* ZrO2 on Si(001) with an interfacial SiO2 layer, O atom (bonded to 2 Si at 1.61 to 1.70 Å with an angle of 160°; 1.7 Å from the defect's centre; at the Si/SiO2 interface at the channel's lower face) at a Si dangling bond (backed by two Si and one O) (charge -1; 0.1 Å into the Si from the Si/SiO2 interface at the channel's lower face) in a stack: HSE06 (remark: one small model of the interface) IAO partial charge on O in the ground state -0.90 e